Task: estimate the revPBE+D3 result for half-Heusler TiCoSn.
Answer: μ_spin(Ti) 0.27 μ_B and μ_spin(Co) 0.31 μ_B

Q: What does B3LYP give for Ga1 Ti2 (P63/mmc)?
A: The μ_spin(Ti) is 1.31 μ_B.